Simulation summary

compound, system, method, remark, areal density of contacts from the film's O to the electrode's V [per nm²], shortest length of contacts from the film's O to the electrode's V [Å], mean length of contacts from the film's O to the electrode's V [Å], areal density of contacts from the film's Pb to the electrode's V [per nm²], shortest length of contacts from the film's Pb to the electrode's V [Å], mean length of contacts from the film's Pb to the electrode's V [Å]
tetragonal PbTiO₃(001) thin film (space group P4mm) with vanadium (001) top and bottom electrodes shorted together, "17 cation planes thick, ending in PbO, bcc V strained to fit the film, abrupt single-domain model, at the interface that the polarization points away from", r2SCAN+rVV10, not checked against measurements; the electrode is strained by up to 7.9%, 6.6, 1.75, 1.75, 33.2, 2.80, 3.39